First-principles data

| formula | symmetry | case | theory | remark | result | lab value |
|---|---|---|---|---|---|---|
| MgZn<sub>2</sub>Se<sub>2</sub>Te | No. 4 | neutral H interstitial defect, 24-atom cell | DFT-PBEsol | - | calculated largest energy gap near the Fermi level 1.551 eV; calculated energy gap between occupied and unoccupied states 0.000 eV | - |
| AgSbO<sub>3</sub> | No. 12 | As atom occupying a Sb lattice site, 1 in 6 | DD-RSH-CAM | - | calculated largest energy gap near the Fermi level 3.359 eV; calculated energy gap between occupied and unoccupied states 3.359 eV | undoped AgSbO3 (phase not stated): band gap = 2.4 eV |
| LaCuS<sub>2</sub> | No. 14 | - | r2SCAN50 | - | calculated largest energy gap near the Fermi level 4.961 eV; calculated energy gap between occupied and unoccupied states 4.961 eV | - |
| ScZn<sub>3</sub>GaO<sub>6</sub> | No. 160 | neutral vacancy on the O sublattice (site 3 of 6), 33-atom cell | hybrid DFT (HSE06) | - | calculated largest energy gap near the Fermi level 1.761 eV; calculated energy gap between occupied and unoccupied states 1.761 eV | - |
| MgVO<sub>3</sub> | No. 63 | - | DD-r2SCANH | doubtful | calculated largest energy gap near the Fermi level 5.621 eV | - |
| Zn<sub>2</sub>Sn<sub>2</sub>PAs<sub>3</sub> | No. 5 | - | hybrid DFT (HSE06) | - | calculated largest energy gap near the Fermi level 0.910 eV; calculated energy gap between occupied and unoccupied states 0.910 eV | - |
| Rb<sub>2</sub>KTlBr<sub>4</sub> | No. 10 | neutral Tl antisite on the K site, 32-atom cell | DD-r2SCANH | - | calculated largest energy gap near the Fermi level 6.172 eV; calculated energy gap between occupied and unoccupied states 6.172 eV | - |
| Ba2LaRuO6 | P-1 | As substituting for O (site 3 of 3), 1 in 18 | B1WC | not the ground state | calculated largest energy gap near the Fermi level 0.547 eV; calculated energy gap between occupied and unoccupied states 0.000 eV; total spin magnetic moment of the cell 8 Bohr magnetons; largest single-site spin moment (m<sub>max</sub>) 1.926 Bohr magnetons | - |